We ran r²SCAN on a MoSi$_2$ contact to BP(001) and found that its energy per unit interface area is 1.64 J/m².

When Cu(100) (Fm-3m)/Bi$_2$O$_2$Te(103) (I4/mmm) is calculated with r2SCAN+rVV10 (remark: this method failed a lab check: work of separation), the ideal work of separation is 1.46 J/m².

When La$_2$O$_2$S(0001) (P-3m1)/YPO$_4$(100) (I4$_1$/amd) is calculated with r2SCAN+rVV10 with HSE06 band edges, the valence-band offset (La$_2$O$_2$S minus YPO$_4$) is 2.13 eV and the conduction-band offset (La$_2$O$_2$S minus YPO$_4$) is -1.65 eV.

We ran r2SCAN+rVV10 with HSE06 band edges on Ta$_4$AlC$_3$(0001) (P6$_3$/mmc) on top of Ga$_2$O$_3$(01-12) (R-3c), fit 2 (remark: this method failed a lab check: a barrier's change between two metals on one substrate) and found that its barrier height Φ$_{Bn}$ is 0.546 eV and its barrier height Φ$_{Bp}$ is 4.09 eV.

When a Gd$_3$Si$_5$ contact to InP(001) is calculated with r2SCAN with HSE06 band edges (remark: this method failed a lab check: a barrier's change between two contacts on one III–V crystal; this method failed a lab check: a barrier's change between two nitrides or other such compounds on Si or Ge; 4f levels left out), the barrier height Φ$_{Bn}$ is 0.211 eV and the barrier height Φ$_{Bp}$ is 1.13 eV.

We ran r2SCAN+rVV10 on ZrSi$_2$(010) (Cmcm)/BaZrN$_2$(001) (P4/nmm) and found that its minimum distance across the interface d$_{min}$ is 1.77 Å and its interface dipole barrier is 2.60 eV.

When Pt(110) (Fm-3m)/NbTe$_4$(100) (P4/mcc), fit 3 is calculated with r2SCAN+rVV10, the ideal work of separation is 2.11 J/m², the minimum distance across the interface d$_{min}$ is 2.50 Å and the work function of Pt minus that of NbTe$_4$ is 0.549 eV.

We ran r2SCAN+rVV10 on Pd(100) (Fm-3m)/MgSe$_2$(100) (Pa-3) (remark: this method failed a lab check: work of separation) and found that its ideal work of separation is 2.03 J/m².

We ran r2SCAN+rVV10 on Cu(111) on TiO2-ended BaTiO3(001) (cubic perovskite structure) (remark: this method failed a lab check: a work of adhesion's change between two substrates) and found that its ideal work of separation is 1.18 J/m², its work of adhesion W$_{ad}$ (at most 2γ_metal) is 1.18 J/m² and its θ$_c$ is 111 deg.

We ran r2SCAN+rVV10 on C(110) (Fd-3m)/InSe(0001) (P-6m2) and found that its minimum distance across the interface d$_{min}$ is 3.11 Å.

When P63/m Ba4Ta2O9(0001) on I-42d CuGaS2(101) is calculated with r2SCAN+rVV10, the ideal work of separation is 0.676 J/m², the minimum distance across the interface d$_{min}$ is 1.89 Å and the interface dipole barrier is -2.39 eV.

We ran r²SCAN on Ti4N5 [I4/m] and found that its enthalpy of formation is -1.7 eV per atom.